Formula, Symmetry, Functional, Result
Pb3Bi2S6, C2/m, r2SCAN+rVV10, "number of electrons in occupied 6s states per Pb atom 1.9; lead 6s band centre (filled states only, valence band top at zero) -7.07 eV; number of electrons in occupied 6p states per Pb atom 1.5; number of electrons in occupied 6s states per Bi atom 2.0; bismuth 6s band centre (filled states only, valence band top at zero) -10.27 eV; number of electrons in occupied 6p states per Bi atom 2.2"
C16H17NO4SZn, P21, r2SCAN+rVV10, "number of electrons in occupied 2p states per N atom 3.6; nitrogen 2p band centre (filled states only, valence band top at zero) -4.65 eV; number of electrons in occupied 1s states per H atom 0.7; hydrogen 1s band centre (filled states only, valence band top at zero) -5.85 eV; number of electrons in occupied 3d states per Zn atom 9.9; zinc 3d band centre (filled states only, valence band top at zero) -4.91 eV"
ZrTiSbAs, "P3̄m1, No. 164", r²SCAN, number of electrons in occupied 5p states per Sb atom 3.7; normalized first moment of the occupied Sb 5p projected density of states about EF -3.04 eV; number of electrons in occupied 4s states per As atom 1.5; normalized first moment of the occupied As 4s projected density of states about EF -11.96 eV; number of electrons in occupied 4p states per As atom 3.8; normalized first moment of the occupied As 4p projected density of states about EF -4.00 eV
MgInF3, C2/m, r2SCAN+rVV10, "number of electrons in occupied 5s states per In atom 1.6; indium 5s band centre (filled states only, valence band top at zero) -2.04 eV; number of electrons in occupied 5p states per In atom 0.7; indium 5p band centre (filled states only, valence band top at zero) -3.14 eV; number of electrons in occupied 2p states per F atom 5.8; fluorine 2p band centre (filled states only, valence band top at zero) -4.76 eV"
V2SeS3, C2/m, r2SCAN+rVV10, number of electrons in occupied 3d states per V atom 3.7; normalized first moment of the occupied V 3d projected density of states about EF -2.86 eV; number of electrons in occupied 4p states per Se atom 4.4; normalized first moment of the occupied Se 4p projected density of states about EF -3.09 eV; number of electrons in occupied 3p states per S atom 4.5; normalized first moment of the occupied S 3p projected density of states about EF -3.55 eV
NaH₂F₃, "Pnma, No. 62", r²SCAN, "number of electrons in occupied 1s states per H atom 0.3; hydrogen 1s band centre (filled states only, valence band top at zero) -4.68 eV; number of electrons in occupied 2p states per F atom 5.7; fluorine 2p band centre (filled states only, valence band top at zero) -1.09 eV"
BaMgGa2Al2, P-3m1, r²SCAN, number of electrons in occupied 3p states per Al atom 2.3; normalized first moment of the occupied Al 3p projected density of states about EF -3.26 eV
AuIr₂Te₄, "Fd3̄m, No. 227", r2SCAN+rVV10, number of electrons in occupied 5p states per Te atom 4.1; normalized first moment of the occupied Te 5p projected density of states about EF -3.91 eV